Simulation summary

We ran r2SCAN on cubic Co25Al4 [I-43m, no. 217] and found that its magnetisation is 1.55 T and its spin polarisation at Fermi level is -65 %.
We ran r2SCAN+U on monoclinic CrNb2O6 [C2/m, no. 12] and found that its mean Bader charge (Cr) is 1.60 e, its mean Bader charge (Nb) is 2.80 e and its mean Bader charge (O) is -1.20 e.
When trigonal NaTlPaCl6 [P-31c, no. 163] is calculated with r2SCAN+rVV10, the electron density of states mass is 18 m_e, the effective density of conduction states at 300 K is 1.9e+21 per cm³, the distance to the next conduction band of its spin is 0.00 eV, the distance to the conduction bottom of the other spin is 0.35 eV, the hole density of states mass is 22 m_e and the effective density of valence states at 300 K is 2.6e+21 per cm³.
When Mg4Ga5Al2 [P2/m] is calculated with r2SCAN, the interband ε2 (3 eV) is 10 and the interband ε2 (5 eV) is 2.1.
We ran r2SCAN on tetragonal CaLa2Ga2 [P4/mbm, no. 127] and found that its magnetic moment is 0.2 μB per atom.
We ran r2SCAN+rVV10 on orthorhombic CsHgTe2 [Cccm, no. 66] and found that its field gradient Vzz (Cs) is -5.36 ×10²¹ V/m², its field gradient's asymmetry (Cs) is 0.12, its quadrupole coupling size (Cs) is 0.444 MHz, its highest NQR line (Cs) is 0.095 MHz, its field gradient Vzz (Te) is 48.4 ×10²¹ V/m² and its field gradient's asymmetry (Te) is 0.92.
When tetragonal ordered Zr0.5Ti0.5Zn [P4/mmm, no. 123] is calculated with r2SCAN, the electrons per atom (filled shells, Zr 4d) is 3.6, the band centre from the Fermi level (filled shells, Zr 4d) is -1.65 eV, the electrons per atom (filled shells, Ti 3d) is 3.2, the band centre from the Fermi level (filled shells, Ti 3d) is -1.43 eV, the electrons per atom (filled shells, Zn 3d) is 9.9 and the band centre from the Fermi level (filled shells, Zn 3d) is -7.30 eV.
We ran r2SCAN on orthorhombic SrMg2MnN4 [Pmn2_1, no. 31] and found that its resistivity times mean free path along worst axis is 729 ×10⁻¹⁶ Ω m² and its spin polarisation of current is 100 %.
When Sc4AsTe3 [I4/mmm] is calculated with r2SCAN, the mean Bader charge (Sc) is 1.55 e, the mean Bader charge (As) is -1.90 e and the mean Bader charge (Te) is -1.44 e.
When cubic Sc6Ga2C [Fm-3m, no. 225] is calculated with r2SCAN, the interband ε2 (0.5 eV) is 51, the interband ε2 (0.75 eV) is 28, the interband ε2 (1 eV) is 12, the interband ε2 (1.25 eV) is 19, the interband ε2 (1.5 eV) is 23 and the interband ε2 (2 eV) is 18.
We ran r2SCAN on orthorhombic SrMg5Ge3 [Cmcm, no. 63] and found that its absorption of a small sphere in water (400 to 700 nm) is 8.0 μm²/μm³ and its absorption of a small sphere in water (700 to 1350 nm) is 1.1 μm²/μm³.
We ran r2SCAN on Au2HfAl [P63/mmc] and found that its plasma frequency is 3.76 eV, its rms Fermi velocity is 4.77 ×10⁵ m/s, its resistivity times mean free path is 17.4 ×10⁻¹⁶ Ω m², its lowest plasma frequency is 3.43 eV, its highest plasma frequency is 3.92 eV and its resistivity times mean free path along best axis is 16.9 ×10⁻¹⁶ Ω m².
When rhombohedral BaPt3In4 [R-3m, no. 166] is calculated with r2SCAN, the plasma frequency is 4.39 eV, the rms Fermi velocity is 6.67 ×10⁵ m/s, the resistivity times mean free path is 19.6 ×10⁻¹⁶ Ω m², the lowest plasma frequency is 2.77 eV, the highest plasma frequency is 5.01 eV and the resistivity times mean free path along best axis is 15.2 ×10⁻¹⁶ Ω m².
We ran r2SCAN+rVV10 on orthorhombic (SCl3)(AsF6) [P2_12_12_1, no. 19] and found that its hole mass (along a) is 11 m_e, its hole mass (along c) is 16 m_e and its hole mass (along b) is 26 m_e.
We ran r2SCAN on tetragonal SrZrO3 (strontium zirconate) [P4/mbm, no. 127] and found that its hole mass (in the ab plane) is 2.8 m_e and its hole mass (along c) is 0.96 m_e.
When cubic ScCu4Ga [F-43m, no. 216] is calculated with r2SCAN, the bulk modulus is 134 GPa.
We ran r2SCAN on CaNb4O6 [P4/mmm] and found that its formation energy is -2.6 eV per atom.
We ran r2SCAN on the 119Sn Mössbauer spectrum of Li4SnSiO6 [C2] and found that its isomer shift against CaSnO3 or SnO2 (Sn) is 0.17 mm/s, its quadrupole splitting (Sn) is -0.48 mm/s, its field gradient Vzz (Sn) is 5.77 ×10²¹ V/m² and its field gradient's asymmetry (Sn) is 0.05.
When TiPtSi [P-62m] is calculated with r2SCAN, the formation energy is -1.0 eV per atom.
When KHgAsCl6 [P312] is calculated with HSE06, the theoretical band gap is 3.7 eV.
We ran HSE06 on trigonal Rb3Hg2MnCl9 [P-3m1, no. 164] and found that its theoretical least direct gap is 1.62 eV and its theoretical band gap with spin-orbit coupling is 1.13 eV.
When monoclinic TlAgHgTe2 [C2/m, no. 12] is calculated with r2SCAN+rVV10, the energy above hull is 41 meV/atom, the cohesive energy is 2.43 eV/atom, the density is 8.31 g/cm³ and the formation energy with spin-orbit coupling is -0.151 eV/atom.
When Sr2TeSe5 [P21212] is calculated with r2SCAN+rVV10, the electron mass (along c) is 0.19 m_e, the electron mass (along b) is 0.84 m_e and the electron mass (along a) is 3.8 m_e.
When orthorhombic RbPuTeBr2 [Cmcm, no. 63] is calculated with HSE06, the theoretical least direct gap is 1.19 eV.